Computed values

We ran r²SCAN+rVV10 on the (110) surface plane of tetragonal MnSnTe4Tl2 [I-42m] and found that its IP is 4.67 eV. We ran r²SCAN+rVV10 on the (10-10) surface plane of trigonal KLiO4S [P31c] and found that its IP is 5.63 eV. We ran DFT-r2SCAN on the (110) surface plane of triclinic ordered In0.25Ga1.75O3 [P-1] and found that its IP is 7.13 eV. We ran r²SCAN+rVV10 on the (110) surface plane of chalcopyrite As2GeMg and found that its IP is 5.44 eV. When the (10-11) surface plane of hexagonal C6N6O3 [P63/m] is calculated with r²SCAN+D4, the IP is 7.59 eV. When the (11-20) surface plane of rhombohedral F6K4Mn [R-3c] is calculated with r²SCAN+U, the IP is 3.84 eV.